Computed values

The reaction O-H* + RuO4 → O-RuO3(OH)* at a full inhibitor layer of (dimethylamino)trimethylsilane (bound by SiMe3(NMe2) + H* → SiC3H9* + C2H7N; 2.8 per nm²) on amorphous SiO<sub>2</sub> with 4.1 OH/nm² (1.45 nm² cell, gas at 10 Pa) was studied in transition-state theory on r2SCAN+rVV10 (remark: not checked against measurements; one patch of a glass that a learned potential made; the slab has a lower form; with estimated vibrations), where its log10(ν / s⁻¹) of the reaction out of the adsorbed state at 250 °C equals 11.2 and its log10 of the surface reaction rate constant relative to the adsorbed state, k in s⁻¹, T = 250 °C equals -5.3.

Within transition-state theory on r2SCAN+rVV10, the reaction HfCp(NMe2)3 → Hf(C5H5)(NMe2)2* + NMe2* (HfCp(NMe2)3 = (cyclopentadienyl)tris(dimethylamido)hafnium) at a full inhibitor layer of HCOOH (bound by HCOOH → CHO2* + ½ H2; 7.4 per nm²) on W (110), bare (1.48 nm² cell, gas at 10 Pa) (remark: not checked against measurements; from a constrained structure, not a true saddle; the inhibitors move aside, over an unknown barrier; with estimated vibrations) is found to have a log10(ν / s⁻¹) of the reaction out of the adsorbed state at 250 °C of 13.1 and a log10 of the surface reaction rate constant relative to the adsorbed state, k in s⁻¹, T = 250 °C of -33.3.

The reaction O-H* + Mo(NtBu)2(NMe2)2 → O-Mo(NtBu)(NHtBu)(NMe2)2* (Mo(NtBu)2(NMe2)2 = bis(tert-butylimido)bis(dimethylamido)molybdenum) on β-Si<sub>3</sub>N<sub>4</sub>(0001) with 6.0 OH/nm² and 6.0 NH/nm² (1.50 nm² cell, gas at 10 Pa) was studied in transition-state theory on r2SCAN+rVV10 (remark: this method missed its lab check on sticking probabilities; a lower path may exist; the slab has a lower form; with estimated vibrations), where its log10(ν / s⁻¹) of the reaction out of the adsorbed state at 250 °C equals 11.8 and its log10 of the surface reaction rate constant relative to the adsorbed state, k in s⁻¹, T = 250 °C equals 6.5.

Within transition-state theory on r2SCAN+rVV10, the reaction HfCp(NMe2)3 → Hf(C5H5)(NMe2)2* + NMe2* (HfCp(NMe2)3 = (cyclopentadienyl)tris(dimethylamido)hafnium) at a full inhibitor layer of methanesulfonic acid (bound by MeSO3H → CH3SO3* + ½ H2; 5.7 per nm²), less one molecule per cell, on Ru (0001), bare (1.57 nm² cell, gas at 10 Pa) (remark: not checked against measurements; a structure isn't fully relaxed; from a constrained structure, not a true saddle; the inhibitors move aside, over an unknown barrier; with estimated vibrations) is found to have a log10(ν / s⁻¹) of the reaction out of the adsorbed state at 250 °C of 8.4 and a log10 of the surface reaction rate constant relative to the adsorbed state, k in s⁻¹, T = 250 °C of -31.2.

Within transition-state theory on r2SCAN+rVV10, the reaction Mo(cht)(CO)3 → C10H7MoO3* + H* (by C-H scission, with the H going to the surface's N; Mo(cht)(CO)3 = tricarbonyl(cycloheptatriene)molybdenum) on TiN(100) (clean surface) (1.16 nm² cell, gas at 10 Pa) (remark: this method missed its lab check on sticking probabilities; the adsorbed molecule has a nearly broken bond; with estimated vibrations) is found to have a log10(ν / s⁻¹) of the reaction out of the adsorbed state at 250 °C of 12.3 and a log10 of the surface reaction rate constant relative to the adsorbed state, k in s⁻¹, T = 250 °C of -3.9.

The reaction SiMe3(OMe) → SiMe3* + OMe* (SiMe3(OMe) = methoxytrimethylsilane) on amorphous Al2O3 with 7.2 OH per nm² (1.11 nm² cell, gas at 10 Pa) was studied in transition-state theory on r2SCAN+rVV10 (remark: this method missed its lab check on sticking probabilities; one patch of a glass that a learned potential made; the slab has a lower form; with estimated vibrations), where its log10(ν / s⁻¹) of the reaction out of the adsorbed state at 250 °C equals 12.7 and its log10 of the surface reaction rate constant relative to the adsorbed state, k in s⁻¹, T = 250 °C equals 2.2.

The reaction Ru(tmm)(CO)3 → Ru(CO)3* + tmm* (Ru(tmm)(CO)3 = tricarbonyl(trimethylenemethane)ruthenium) at a full inhibitor layer of CF3COOH (bound by CF3COOH → C2O2F3* + ½ H2; 6.1 per nm²) on bare Cu(111) (1.48 nm² cell, gas at 10 Pa) was studied in transition-state theory on r2SCAN+rVV10 (remark: not checked against measurements; a surface atom is drawn up, over an unknown barrier; from a constrained structure, not a true saddle; with estimated vibrations), where its log10(ν / s⁻¹) of the reaction out of the adsorbed state at 250 °C equals 13.3 and its log10 of the surface reaction rate constant relative to the adsorbed state, k in s⁻¹, T = 250 °C equals -22.4.